First-principles data

PBE+D4 run on Na2CuF4 (No. 14), +3% [010] uniaxial strain, lateral dimensions fixed finished: total magnetic moment per atom = 0.1 Bohr magnetons per atom
GGA-PBE run on DyBi2O4Cl (No. 123) finished: total magnetic moment per atom = 0.6 Bohr magnetons per atom
rev-vdW-DF2 run on Sr3Co2O5Cl2 (I4/mmm) finished: total magnetic moment per atom = 0.2 Bohr magnetons per atom
HSEsol run on CoV2RuO6 (No. 146), +2% (0001) biaxial strain (remark: doubtful) finished: total magnetic moment per atom = 0.3 Bohr magnetons per atom
GGA-PBE run on Fe3Co2Pt (No. 10), (001)-plane biaxial strain: +1.5%, cell clamped out of plane finished: total magnetic moment per atom = 2.0 Bohr magnetons per atom
GGA-PBE run on VNbO4 (I-4m2), spins alternating (110) planes finished: total magnetic moment per atom = 0.0 Bohr magnetons per atom
GGA-PBEsol run on Ta3Cr3C4 (No. 156) finished: total magnetic moment per atom = 0.2 Bohr magnetons per atom
vdW-DF-cx run on MnCoB8 (P2/m), +3% biaxial strain in the (001) plane finished: total magnetic moment per atom = 0.1 Bohr magnetons per atom
GGA-PBEsol run on CoAu2Cu (No. 12), external pressure of 12 GPa finished: total magnetic moment per atom = 0.4 Bohr magnetons per atom
GGA-PBE run on SrVO3 (No. 221), fixed SrMoO3 cell (remark: doubtful: the k-mesh, or the interpolation on it, may be too coarse) finished: total magnetic moment per atom = 0.1 Bohr magnetons per atom
GGA-PBEsol run on MnCoPd2 (No. 47) finished: total magnetic moment per atom = 0.0 Bohr magnetons per atom
GGA-PBEsol run on Mg3MnO4 (No. 221), +1% (001) biaxial strain finished: total magnetic moment per atom = 0.0 Bohr magnetons per atom